First-principles data

[PBE+D3(BJ)] hexagonal MoReSe4 (P-6m2, #187): lattice parameter a = 3.266 angstrom, unit-cell edge length c = 12.63 angstrom, crystal density = 8.513 g/cm³, mean nearest-neighbour distance = 2.527 angstrom
[PBE] In2Ga2SeTe3 (Fmm2), +1.5% uniaxial strain along [010]: lattice parameter a = 6.700 angstrom, unit-cell parameter b = 12.14 angstrom, unit-cell edge length c = 12.03 angstrom, crystal density = 5.638 g/cm³, mean nearest-neighbour distance = 2.768 angstrom, shortest center-to-vertex distance in the Te coordination polyhedron = 2.684 angstrom
[PBE] tetragonal ordered Mg0.8Zn0.2O (I4/m, #87): lattice parameter a = 6.753 angstrom, unit-cell edge length c = 4.266 angstrom, crystal density = 4.141 g/cm³, mean nearest-neighbour distance = 2.118 angstrom
[rev-vdW-DF2] trigonal Mo3Se3Te5Ti (P3m1, #156), under biaxial strain of +3% in the (0001) plane: lattice parameter a = 3.592 angstrom, unit-cell edge length c = 26.64 angstrom, crystal density = 6.753 g/cm³, mean nearest-neighbour distance = 2.669 angstrom, shortest center-to-vertex distance in the Mo coordination polyhedron = 2.592 angstrom, maximum distance from Mo to its first-shell neighbors = 2.760 angstrom
[PBEsol] cubic AlLaO6PbTi (F-43m, #216): lattice parameter a = 7.692 angstrom, crystal density = 7.545 g/cm³, mean nearest-neighbour distance = 2.068 angstrom, shortest center-to-vertex distance in the Ti coordination polyhedron = 1.946 angstrom, maximum distance from Ti to its first-shell neighbors = 1.946 angstrom
[r2SCAN] triclinic BiLiO12V4 (P-1, #2), at 2.5 gigapascals: lattice parameter a = 4.979 angstrom, unit-cell parameter b = 6.806 angstrom, unit-cell edge length c = 7.061 angstrom, crystal density = 4.895 g/cm³, mean nearest-neighbour distance = 1.775 angstrom, shortest center-to-vertex distance in the Li coordination polyhedron = 2.165 angstrom
[PBEsol] Ti3Co3GeSi2 (P-62m), at 12 GPa: lattice parameter a = 5.864 angstrom, unit-cell edge length c = 3.673 angstrom, crystal density = 6.820 g/cm³, mean nearest-neighbour distance = 2.352 angstrom, shortest center-to-vertex distance in the Co coordination polyhedron = 2.252 angstrom, maximum distance from Co to its first-shell neighbors = 2.898 angstrom
[PBE+U] monoclinic Mg4O13V6 (C2, #5): lattice parameter a = 16.20 angstrom, unit-cell parameter b = 5.118 angstrom, unit-cell edge length c = 6.011 angstrom, interaxial angle β in the conventional cell = 91.00 degrees
[PBEsol] Cr2MnSb3 (P-3m1), -1% biaxial strain in the (0001) plane: lattice parameter a = 3.925 angstrom, unit-cell edge length c = 16.95 angstrom, crystal density = 7.698 g/cm³, mean nearest-neighbour distance = 2.666 angstrom, shortest center-to-vertex distance in the Sb coordination polyhedron = 2.652 angstrom, maximum distance from Sb to its first-shell neighbors = 2.686 angstrom
[r2SCAN] orthorhombic O4TiW (Pmmm, #47): lattice parameter a = 2.859 angstrom, unit-cell parameter b = 6.759 angstrom, unit-cell edge length c = 6.774 angstrom, crystal density = 7.501 g/cm³, mean nearest-neighbour distance = 1.967 angstrom, shortest center-to-vertex distance in the W coordination polyhedron = 1.944 angstrom
[PBE] RbAu (Pm-3m): lattice parameter a = 4.194 angstrom, crystal density = 6.358 g/cm³, mean nearest-neighbour distance = 3.632 angstrom; vs measured: a = 4.093 Å (CsCl type), density = 6.78 g/cm³ (CsCl type)
[r²SCAN+rVV10] hexagonal I2PPbY (P-6m2, #187), at 6 gigapascals: lattice parameter a = 4.313 angstrom, unit-cell edge length c = 10.75 angstrom, crystal density = 5.571 g/cm³, mean nearest-neighbour distance = 2.926 angstrom
[PBE] vacancy-ordered double perovskite cesium hexachlorotungstate(IV): lattice parameter a = 10.57 angstrom, crystal density = 3.726 g/cm³, mean nearest-neighbour distance = 2.692 angstrom; vs measured: a = 10.27 Å (K2PtCl6 type, X-ray powder diffraction)
[PBE+D3(BJ)] monoclinic Mo3S7SeV (Cm, #8), at 2 gigapascals: lattice parameter a = 24.07 angstrom, unit-cell parameter b = 3.145 angstrom, unit-cell edge length c = 5.448 angstrom, crystal density = 5.309 g/cm³, mean nearest-neighbour distance = 2.375 angstrom, shortest center-to-vertex distance in the Se coordination polyhedron = 2.457 angstrom
[r2SCAN] hexagonal CoMn (P-6m2, #187), uniaxially strained by +3% along [0001]: lattice parameter a = 2.426 angstrom, unit-cell edge length c = 4.032 angstrom, crystal density = 9.200 g/cm³, mean nearest-neighbour distance = 2.426 angstrom, shortest center-to-vertex distance in the Mn coordination polyhedron = 2.426 angstrom, maximum distance from Mn to its first-shell neighbors = 2.455 angstrom
[PBEsol] monoclinic O7ScSi2Y (C2, #5), under biaxial strain of +3% in the (010) plane: lattice parameter a = 6.881 angstrom, unit-cell parameter b = 8.398 angstrom, unit-cell edge length c = 4.822 angstrom, crystal density = 3.676 g/cm³, mean nearest-neighbour distance = 1.736 angstrom, shortest center-to-vertex distance in the Y coordination polyhedron = 2.221 angstrom